Computed values

According to PET-OMat-S+D3(BJ) (machine-learned potential), xenon (space group Fm-3m) has an energy relative to hcp of -1.34 meV per atom.
According to rVV10, krypton (space group Im-3m) has an energy relative to hcp of 7.15 meV per atom.